DFT results

DFT (PBE) gives In substituting for Cd (12-fold site) in KCd13 in Fm-3c (1 in 26) (remark: doubtful: it includes the strain energy of another functional's geometry) a substitution energy of 0.33 eV.
DFT-LDA gives a sheet of GeSb2Se2Te2 in R3m (1 layer) (remark: doubtful: it includes the strain energy of another functional's geometry) a formation enthalpy of -0.08 eV atom⁻¹.
DFT (PBEsol) gives the (111) surface of AuCu3-type YSn3 (slab thickness = 13.4 Å) an E_surf of 0.55 J/m^2.
rigid-ion Morse (force field) predicts that the (100) surface of tetragonal TiSnO4 in I-4m2 (slab thickness = 3.8 Å) has an E_surf of 1.59 J/m^2.